Relaxed structures from a DFT study of Ca on Ga's site at the threading edge (a-type) dislocation in GaN (P63mc)

They can include metastable forms and reference structures, such as a clean host or a free molecule. Learned potentials proposed many of the starting structures, and made any amorphous part.

The defect in the dipole's cell (CaGa339N340, net moment 1 μB), relaxed in r2SCAN:
680
Lattice="27.1075 0 -0.0001 1.6682 27.6389 -0.0003 0 0 10.3674" pbc="T T T"
Ga 19.443 0.192 0.002
Ga 22.8 0.19 0.001
Ga 16.039 0.358 0.002
Ga 26.206 0.355 0.003
Ga 2.508 0.539 0.002
Ga 12.649 0.543 0.001
Ga 5.906 0.697 0.001
Ga 9.266 0.702 0.001
Ga 24.449 2.943 -0.001
Ga 0.716 3.09 0
Ga 4.133 3.287 0
Ga 7.594 3.468 0.001
Ga 27.407 8.517 -0.001
Ga 19.643 11.186 -0.001
Ga 22.713 11.153 -0.001
Ga 25.774 11.241 -0.001
Ga 25.676 16.888 0.002
Ga 4.564 17.341 -0.001
Ga 13.775 17.251 0
Ga 7.644 17.413 -0.001
Ga 10.727 17.38 0
Ga 24.072 19.562 0.014
Ga 18.45 19.789 0.008
Ga 26.984 19.873 -0.001
Ga 15.422 19.981 0.002
Ga 2.941 20.054 0
Ga 12.332 20.114 0.001
Ga 6.062 20.154 0
Ga 9.203 20.174 0
Ga 24.906 22.476 0.023
Ga 17.32 22.642 0.005
Ga 28.19 22.689 0.009
Ga 4.354 22.839 0
Ga 14.084 22.804 0
Ga 7.606 22.91 0
Ga 10.845 22.897 0
Ga 22.804 25.043 0.014
Ga 19.276 25.26 0.005
Ga 26.266 25.253 0.009
Ga 2.563 25.441 0.002
Ga 15.9 25.42 0
Ga 5.924 25.587 0
Ga 9.243 25.636 0
Ga 12.555 25.576 0
Ga 21.311 19.251 0.103
Ga 20.411 22.576 0.081
N 21.161 8.385 1.948
N 24.297 8.408 1.947
N 18.035 8.452 1.947
N 27.41 8.527 1.946
N 14.946 8.601 1.945
N 3.34 8.746 1.939
N 11.934 8.817 1.934
N 6.165 9.154 1.892
N 9.12 9.202 1.885
N 19.647 11.201 1.94
N 22.71 11.165 1.939
N 25.764 11.255 1.939
N 16.618 11.354 1.941
N 1.66 11.468 1.938
N 13.628 11.563 1.938
N 4.591 11.783 1.924
N 10.695 11.839 1.921
N 7.637 11.932 1.917
N 21.188 13.937 1.929
N 24.219 13.97 1.928
N 18.19 14.101 1.936
N 27.207 14.189 1.935
N 15.211 14.322 1.939
N 3.063 14.47 1.934
N 12.233 14.54 1.935
N 6.102 14.635 1.932
N 9.184 14.656 1.932
N 22.703 16.652 1.91
N 19.741 16.82 1.927
N 25.671 16.885 1.932
N 16.786 17.08 1.938
N 1.52 17.182 1.937
N 13.786 17.272 1.941
N 4.558 17.353 1.939
N 7.644 17.422 1.94
N 10.734 17.393 1.94
N 21.326 19.54 1.908
N 24.092 19.532 1.892
N 18.447 19.819 1.936
N 26.992 19.89 1.933
N 15.421 19.996 1.943
N 2.945 20.057 1.942
N 12.333 20.12 1.946
N 6.064 20.155 1.945
N 9.205 20.175 1.946
N 20.57 22.47 1.927
N 24.972 22.52 1.929
N 19.439 0.161 1.97
N 22.789 0.16 1.97
N 16.041 0.326 1.966
N 26.209 0.329 1.966
N 2.508 0.506 1.966
N 12.652 0.511 1.966
N 5.906 0.675 1.97
N 9.267 0.681 1.97
N 17.812 2.932 1.963
N 21.125 2.879 1.962
N 24.445 2.918 1.963
N 0.717 3.062 1.964
N 14.451 3.085 1.963
N 4.133 3.254 1.968
N 11.049 3.282 1.968
N 7.594 3.458 1.982
N 19.515 5.633 1.957
N 22.767 5.619 1.957
N 16.251 5.724 1.958
N 26.042 5.686 1.959
N 2.263 5.842 1.963
N 12.938 5.894 1.961
N 5.68 6.112 1.975
N 9.528 6.168 1.972
N 17.339 22.624 1.959
N 28.202 22.673 1.961
N 4.359 22.825 1.955
N 14.085 22.793 1.956
N 7.608 22.898 1.955
N 10.846 22.887 1.955
N 22.769 24.989 1.983
N 19.281 25.221 1.968
N 26.285 25.249 1.97
N 2.569 25.414 1.962
N 15.902 25.392 1.962
N 5.925 25.564 1.962
N 9.244 25.617 1.963
N 12.557 25.555 1.962
Ca 22.827 21.466 2.342
Ga 19.462 2.018 2.592
Ga 22.788 2.015 2.592
Ga 16.097 2.165 2.593
Ga 26.166 2.16 2.595
Ga 2.461 2.341 2.597
Ga 12.709 2.353 2.595
Ga 5.892 2.53 2.599
Ga 9.293 2.541 2.598
Ga 21.138 4.723 2.592
Ga 17.863 4.777 2.591
Ga 24.417 4.76 2.592
Ga 0.634 4.893 2.594
Ga 14.552 4.921 2.591
Ga 4.024 5.085 2.599
Ga 11.169 5.121 2.595
Ga 7.581 5.32 2.635
Ga 19.578 7.474 2.592
Ga 22.737 7.459 2.592
Ga 25.894 7.523 2.593
Ga 16.438 7.564 2.592
Ga 1.908 7.663 2.595
Ga 13.345 7.715 2.592
Ga 4.936 7.875 2.596
Ga 10.345 7.923 2.591
Ga 21.17 10.218 2.592
Ga 24.264 10.242 2.592
Ga 18.089 10.288 2.592
Ga 15.053 10.443 2.591
Ga 27.331 10.363 2.592
Ga 3.232 10.584 2.59
Ga 12.062 10.655 2.587
Ga 6.149 10.948 2.588
Ga 9.146 10.985 2.586
Ga 19.65 13.025 2.59
Ga 22.715 12.987 2.588
Ga 25.772 13.081 2.589
Ga 16.636 13.192 2.589
Ga 1.662 13.306 2.588
Ga 13.652 13.405 2.587
Ga 4.623 13.596 2.59
Ga 10.68 13.646 2.59
Ga 7.647 13.729 2.589
Ga 21.187 15.744 2.586
Ga 24.248 15.781 2.582
Ga 18.192 15.93 2.587
Ga 27.227 16.022 2.588
Ga 15.225 16.164 2.588
Ga 3.083 16.298 2.589
Ga 12.227 16.365 2.591
Ga 6.116 16.452 2.591
Ga 9.181 16.473 2.591
Ga 22.732 18.447 2.571
Ga 19.818 18.649 2.581
Ga 25.609 18.725 2.579
Ga 16.874 18.921 2.588
Ga 1.458 19.019 2.588
Ga 13.84 19.105 2.59
Ga 4.526 19.181 2.59
Ga 7.637 19.248 2.59
Ga 10.753 19.221 2.591
Ga 18.937 21.618 2.572
Ga 26.579 21.701 2.579
Ga 15.662 21.82 2.586
Ga 2.759 21.882 2.587
Ga 5.999 21.985 2.588
Ga 9.221 22.007 2.589
Ga 12.437 21.95 2.588
Ga 20.939 24.247 2.582
Ga 24.643 24.264 2.595
Ga 17.539 24.454 2.585
Ga 28.024 24.495 2.586
Ga 14.188 24.627 2.588
Ga 4.279 24.655 2.589
Ga 7.593 24.734 2.59
Ga 10.884 24.724 2.59
Ga 22.783 26.883 2.591
Ga 19.368 27.052 2.594
Ga 26.21 27.067 2.598
Ga 2.509 27.243 2.594
Ga 15.973 27.229 2.592
Ga 5.904 27.404 2.593
Ga 12.594 27.4 2.592
Ga 9.253 27.463 2.593
Ga 7.656 8.444 2.717
N 21.138 4.737 4.55
N 17.865 4.791 4.55
N 24.417 4.779 4.55
N 19.58 7.473 4.54
N 22.735 7.46 4.54
N 25.888 7.523 4.538
N 16.448 7.558 4.537
N 1.892 7.656 4.534
N 13.368 7.701 4.531
N 4.907 7.852 4.525
N 10.385 7.894 4.519
N 7.663 8.151 4.511
N 21.169 10.21 4.534
N 24.267 10.233 4.533
N 18.085 10.276 4.534
N 27.338 10.349 4.532
N 15.049 10.424 4.532
N 3.242 10.566 4.529
N 12.057 10.634 4.526
N 6.167 10.903 4.507
N 9.135 10.945 4.502
N 19.641 13.01 4.527
N 22.717 12.974 4.526
N 25.785 13.066 4.526
N 16.624 13.172 4.53
N 1.676 13.29 4.529
N 13.639 13.383 4.53
N 4.641 13.571 4.522
N 10.667 13.624 4.521
N 7.65 13.707 4.517
N 21.181 15.725 4.515
N 24.255 15.763 4.513
N 18.182 15.911 4.523
N 27.226 16.017 4.527
N 15.217 16.143 4.532
N 3.093 16.279 4.529
N 12.218 16.347 4.531
N 6.121 16.438 4.528
N 9.178 16.459 4.529
N 22.709 18.408 4.482
N 19.803 18.622 4.503
N 25.582 18.732 4.516
N 16.88 18.902 4.531
N 1.452 19.003 4.532
N 13.843 19.092 4.537
N 4.524 19.173 4.536
N 7.637 19.242 4.537
N 10.754 19.213 4.537
N 18.971 21.603 4.542
N 15.685 21.819 4.549
N 2.746 21.887 4.547
N 5.995 21.991 4.546
N 9.224 22.012 4.546
N 12.447 21.953 4.547
N 19.458 2.04 4.557
N 22.791 2.041 4.557
N 16.101 2.184 4.556
N 26.165 2.188 4.556
N 2.462 2.374 4.559
N 12.711 2.38 4.559
N 5.895 2.554 4.568
N 9.293 2.561 4.568
N 0.629 4.916 4.552
N 14.561 4.937 4.55
N 4.021 5.114 4.561
N 11.176 5.144 4.559
N 7.59 5.33 4.593
N 26.56 21.699 4.555
N 20.997 24.239 4.556
N 24.578 24.314 4.57
N 17.555 24.47 4.555
N 28.014 24.526 4.553
N 14.195 24.643 4.553
N 4.277 24.678 4.553
N 10.887 24.739 4.552
N 7.595 24.751 4.552
N 22.779 26.92 4.565
N 19.378 27.058 4.561
N 26.202 27.088 4.563
N 2.51 27.276 4.557
N 15.976 27.253 4.557
N 5.907 27.431 4.559
N 12.594 27.422 4.558
N 9.255 27.484 4.559
N 23.183 21.358 4.702
Ga 24.006 19.665 5.138
Ga 19.442 0.189 5.184
Ga 22.798 0.19 5.184
Ga 16.046 0.346 5.185
Ga 26.204 0.351 5.187
Ga 2.506 0.537 5.186
Ga 12.652 0.539 5.184
Ga 5.905 0.696 5.185
Ga 9.266 0.701 5.184
Ga 21.128 2.897 5.182
Ga 24.449 2.942 5.182
Ga 17.813 2.954 5.182
Ga 0.715 3.089 5.184
Ga 14.454 3.108 5.181
Ga 4.132 3.286 5.184
Ga 11.049 3.314 5.181
Ga 7.594 3.468 5.184
Ga 19.518 5.641 5.18
Ga 22.768 5.629 5.181
Ga 16.257 5.733 5.177
Ga 26.039 5.699 5.179
Ga 2.255 5.855 5.176
Ga 12.946 5.902 5.171
Ga 5.679 6.136 5.172
Ga 9.521 6.198 5.168
Ga 18.037 8.443 5.182
Ga 21.162 8.381 5.182
Ga 24.296 8.404 5.182
Ga 27.407 8.518 5.183
Ga 14.953 8.585 5.181
Ga 3.333 8.728 5.182
Ga 11.945 8.793 5.179
Ga 6.201 9.098 5.163
Ga 9.096 9.147 5.158
Ga 19.643 11.188 5.183
Ga 22.713 11.155 5.183
Ga 25.773 11.244 5.183
Ga 16.611 11.334 5.181
Ga 1.67 11.453 5.18
Ga 13.62 11.539 5.179
Ga 4.613 11.756 5.176
Ga 10.678 11.81 5.175
Ga 7.64 11.908 5.174
Ga 21.188 13.923 5.182
Ga 24.23 13.96 5.181
Ga 18.18 14.079 5.181
Ga 27.217 14.184 5.179
Ga 15.197 14.297 5.18
Ga 3.08 14.45 5.18
Ga 12.217 14.517 5.181
Ga 6.11 14.62 5.18
Ga 9.178 14.641 5.18
Ga 22.714 16.643 5.178
Ga 19.741 16.791 5.179
Ga 25.654 16.91 5.17
Ga 16.779 17.056 5.182
Ga 1.523 17.168 5.181
Ga 4.561 17.342 5.183
Ga 13.778 17.252 5.184
Ga 7.642 17.413 5.183
Ga 10.728 17.38 5.183
Ga 18.465 19.796 5.184
Ga 26.957 19.885 5.173
Ga 15.431 19.983 5.185
Ga 2.928 20.054 5.182
Ga 12.335 20.113 5.184
Ga 6.058 20.154 5.183
Ga 9.203 20.174 5.184
Ga 24.73 22.441 5.165
Ga 17.373 22.636 5.185
Ga 28.148 22.686 5.168
Ga 4.342 22.837 5.181
Ga 14.097 22.802 5.182
Ga 7.603 22.909 5.183
Ga 10.848 22.896 5.183
Ga 22.796 25.044 5.187
Ga 19.303 25.216 5.193
Ga 26.256 25.239 5.188
Ga 2.557 25.437 5.184
Ga 15.909 25.413 5.184
Ga 5.921 25.585 5.184
Ga 9.243 25.635 5.184
Ga 12.558 25.574 5.183
Ga 21.341 19.38 5.296
Ga 20.651 22.457 5.264
N 16.045 0.32 7.149
N 26.203 0.319 7.15
N 2.507 0.506 7.149
N 12.653 0.51 7.149
N 17.812 2.932 7.147
N 21.126 2.878 7.146
N 24.445 2.917 7.147
N 0.715 3.059 7.148
N 14.452 3.083 7.146
N 19.515 5.633 7.14
N 22.768 5.619 7.14
N 16.251 5.724 7.142
N 26.042 5.685 7.142
N 2.262 5.841 7.147
N 12.939 5.893 7.145
N 21.161 8.385 7.131
N 24.296 8.409 7.131
N 18.035 8.452 7.131
N 27.409 8.528 7.13
N 14.946 8.601 7.129
N 3.339 8.746 7.122
N 11.934 8.816 7.118
N 6.164 9.154 7.076
N 9.12 9.202 7.069
N 19.648 11.202 7.123
N 22.71 11.167 7.122
N 25.763 11.258 7.122
N 16.618 11.353 7.124
N 1.659 11.47 7.121
N 13.627 11.562 7.121
N 4.591 11.783 7.107
N 10.694 11.838 7.105
N 7.637 11.932 7.101
N 21.19 13.943 7.113
N 24.217 13.978 7.113
N 18.188 14.098 7.118
N 27.204 14.194 7.118
N 15.21 14.321 7.123
N 3.061 14.47 7.118
N 12.232 14.54 7.118
N 6.101 14.635 7.115
N 9.184 14.656 7.116
N 22.703 16.675 7.094
N 19.736 16.815 7.107
N 25.661 16.895 7.104
N 16.782 17.078 7.123
N 1.517 17.182 7.121
N 13.784 17.271 7.124
N 4.557 17.353 7.122
N 7.643 17.422 7.123
N 10.733 17.393 7.124
N 21.302 19.573 7.123
N 24.091 19.559 7.085
N 18.428 19.817 7.116
N 27 19.886 7.113
N 15.414 19.995 7.126
N 2.948 20.06 7.124
N 12.33 20.12 7.129
N 6.065 20.155 7.128
N 9.204 20.176 7.13
N 20.525 22.475 7.125
N 24.924 22.476 7.146
N 17.33 22.624 7.138
N 28.211 22.687 7.125
N 4.361 22.828 7.136
N 14.082 22.794 7.137
N 7.608 22.899 7.138
N 10.845 22.888 7.138
N 2.567 25.414 7.145
N 15.905 25.39 7.146
N 5.925 25.565 7.145
N 9.244 25.618 7.146
N 12.558 25.555 7.146
N 19.44 0.162 7.153
N 22.789 0.158 7.154
N 5.906 0.675 7.154
N 9.267 0.681 7.154
N 4.133 3.254 7.152
N 11.049 3.282 7.151
N 7.594 3.458 7.165
N 5.679 6.112 7.158
N 9.528 6.168 7.155
N 22.773 25.001 7.165
N 19.295 25.202 7.155
N 26.267 25.218 7.152
Ga 22.688 18.471 7.746
Ga 19.806 18.646 7.747
Ga 18.918 21.609 7.739
Ga 19.462 2.019 7.776
Ga 22.789 2.014 7.776
Ga 16.099 2.162 7.775
Ga 26.163 2.155 7.778
Ga 2.461 2.34 7.78
Ga 12.71 2.353 7.778
Ga 5.892 2.53 7.783
Ga 9.293 2.54 7.782
Ga 21.138 4.722 7.775
Ga 17.863 4.777 7.774
Ga 24.418 4.759 7.775
Ga 0.633 4.891 7.777
Ga 14.553 4.92 7.774
Ga 4.023 5.085 7.783
Ga 11.169 5.121 7.779
Ga 7.581 5.32 7.819
Ga 19.578 7.474 7.776
Ga 22.737 7.459 7.776
Ga 25.893 7.523 7.777
Ga 16.438 7.564 7.776
Ga 1.907 7.663 7.779
Ga 13.345 7.715 7.776
Ga 4.936 7.875 7.779
Ga 10.345 7.923 7.775
Ga 21.17 10.219 7.775
Ga 24.263 10.243 7.776
Ga 18.089 10.289 7.776
Ga 15.053 10.443 7.774
Ga 27.33 10.365 7.776
Ga 3.231 10.585 7.773
Ga 12.062 10.654 7.77
Ga 6.149 10.948 7.772
Ga 9.146 10.985 7.77
Ga 19.65 13.027 7.773
Ga 22.714 12.989 7.772
Ga 25.769 13.085 7.772
Ga 16.635 13.19 7.772
Ga 1.659 13.308 7.771
Ga 13.651 13.404 7.771
Ga 4.622 13.596 7.774
Ga 10.679 13.646 7.773
Ga 7.646 13.729 7.773
Ga 21.188 15.752 7.766
Ga 24.242 15.79 7.766
Ga 18.189 15.927 7.766
Ga 27.222 16.025 7.768
Ga 15.222 16.163 7.772
Ga 3.082 16.297 7.773
Ga 12.225 16.364 7.774
Ga 6.115 16.452 7.774
Ga 9.18 16.473 7.774
Ga 25.639 18.708 7.763
Ga 16.865 18.918 7.772
Ga 1.47 19.017 7.772
Ga 13.836 19.104 7.773
Ga 4.529 19.182 7.774
Ga 7.637 19.248 7.774
Ga 10.751 19.221 7.774
Ga 26.673 21.697 7.763
Ga 15.655 21.819 7.762
Ga 2.771 21.884 7.768
Ga 6.001 21.985 7.771
Ga 9.221 22.007 7.772
Ga 12.435 21.95 7.77
Ga 20.98 24.214 7.77
Ga 24.603 24.281 7.786
Ga 17.544 24.45 7.764
Ga 28.026 24.501 7.774
Ga 14.188 24.627 7.771
Ga 4.28 24.657 7.773
Ga 7.593 24.735 7.774
Ga 10.884 24.724 7.773
Ga 22.78 26.889 7.776
Ga 19.374 27.042 7.77
Ga 26.204 27.052 7.776
Ga 2.51 27.243 7.777
Ga 15.974 27.228 7.774
Ga 5.904 27.405 7.777
Ga 12.594 27.4 7.775
Ga 9.253 27.464 7.776
Ga 7.656 8.444 7.901
Ga 23.703 21.22 7.902
N 22.727 18.398 9.65
N 19.459 2.041 9.741
N 22.791 2.041 9.741
N 16.098 2.191 9.738
N 26.166 2.19 9.739
N 2.463 2.376 9.743
N 12.71 2.382 9.742
N 21.138 4.737 9.733
N 17.865 4.792 9.733
N 24.417 4.779 9.733
N 0.629 4.916 9.735
N 14.56 4.939 9.733
N 4.021 5.114 9.745
N 11.175 5.145 9.742
N 19.58 7.473 9.723
N 22.736 7.46 9.723
N 25.888 7.523 9.722
N 16.448 7.558 9.721
N 1.893 7.655 9.717
N 13.368 7.701 9.715
N 4.907 7.851 9.708
N 10.385 7.894 9.703
N 7.663 8.15 9.695
N 21.169 10.209 9.717
N 24.268 10.232 9.717
N 18.084 10.275 9.717
N 27.339 10.348 9.715
N 15.048 10.422 9.716
N 3.244 10.564 9.712
N 12.056 10.634 9.71
N 6.168 10.902 9.69
N 9.135 10.945 9.686
N 19.64 13.009 9.71
N 22.718 12.973 9.709
N 25.788 13.062 9.709
N 16.62 13.167 9.713
N 1.681 13.284 9.712
N 13.637 13.382 9.714
N 4.643 13.569 9.706
N 10.667 13.623 9.705
N 7.651 13.707 9.701
N 21.181 15.724 9.697
N 24.265 15.758 9.696
N 18.169 15.899 9.705
N 27.24 16.003 9.707
N 15.212 16.141 9.715
N 3.1 16.275 9.712
N 12.216 16.346 9.714
N 6.124 16.436 9.712
N 9.179 16.458 9.712
N 19.764 18.593 9.678
N 25.636 18.694 9.687
N 16.869 18.901 9.717
N 1.474 18.997 9.715
N 13.837 19.09 9.721
N 4.533 19.171 9.719
N 7.64 19.241 9.72
N 10.752 19.212 9.721
N 18.899 21.604 9.717
N 26.648 21.691 9.717
N 15.66 21.818 9.729
N 2.769 21.888 9.728
N 6.002 21.991 9.729
N 9.224 22.012 9.729
N 12.44 21.953 9.73
N 20.971 24.267 9.739
N 24.592 24.325 9.744
N 17.544 24.475 9.739
N 28.022 24.527 9.74
N 14.19 24.645 9.736
N 4.281 24.68 9.736
N 10.886 24.739 9.736
N 7.596 24.752 9.736
N 19.371 27.08 9.738
N 26.206 27.094 9.741
N 2.512 27.279 9.74
N 15.973 27.258 9.74
N 5.908 27.433 9.742
N 12.593 27.423 9.742
N 9.255 27.485 9.742
N 5.895 2.555 9.752
N 9.293 2.562 9.752
N 7.59 5.331 9.777
N 23.475 21.305 9.763
N 22.779 26.917 9.751
Ga 6.201 9.098 10.346
Ga 9.096 9.147 10.341
Ga 21.128 2.898 10.366
Ga 17.813 2.955 10.366
Ga 14.452 3.112 10.365
Ga 11.048 3.315 10.365
Ga 19.518 5.641 10.364
Ga 22.768 5.629 10.364
Ga 16.256 5.733 10.361
Ga 26.039 5.699 10.363
Ga 2.256 5.855 10.36
Ga 12.945 5.903 10.355
Ga 5.68 6.136 10.356
Ga 9.521 6.199 10.351
Ga 18.037 8.443 10.365
Ga 21.162 8.38 10.366
Ga 24.296 8.404 10.366
Ga 14.952 8.584 10.365
Ga 3.334 8.727 10.366
Ga 11.945 8.794 10.362
Ga 16.609 11.332 10.365
Ga 1.672 11.449 10.364
Ga 13.619 11.539 10.363
Ga 4.614 11.755 10.36
Ga 10.677 11.81 10.359
Ga 7.64 11.907 10.358
Ga 21.188 13.919 10.365
Ga 24.234 13.954 10.365
Ga 18.175 14.071 10.365
Ga 27.223 14.175 10.364
Ga 15.196 14.296 10.364
Ga 3.082 14.448 10.364
Ga 12.217 14.517 10.365
Ga 6.111 14.619 10.364
Ga 9.179 14.64 10.364
Ga 22.723 16.626 10.363
Ga 19.723 16.764 10.366
Ga 16.773 17.054 10.365
Ga 1.53 17.163 10.365
